Simulation summary

DFT-r2SCAN predicts that a NdPdSn(001) slab (Pnma) (Nd termination above PdSn) has a surface energy per unit area of 1.36 J/m^2.
PBE0 gives a nearest-neighbor F_{O}–v_{O} pair in ordered Hf0.5Zr0.5O2 (Pc) (alloy with ordered site occupancy) a binding energy of the complex for F_{O}[+] + v_{O}[2+] ⇌ (F_{O}-v_{O})[3+] (positive = bound) of -0.24 eV, a binding energy of the complex for F_{O}[+] + v_{O}[+] ⇌ (F_{O}-v_{O})[2+] (positive = bound) of -0.13 eV, a binding energy of the complex for F_{O}[+] + v_{O}[0] ⇌ (F_{O}-v_{O})[+] (positive = bound) of 0.05 eV, a binding energy of the complex for F_{O}[+] + v_{O}[-] ⇌ (F_{O}-v_{O})[0] (positive = bound) of 0.21 eV and a binding energy of the complex for F_{O}[-] + v_{O}[2-] ⇌ (F_{O}-v_{O})[3-] (positive = bound) of 0.81 eV.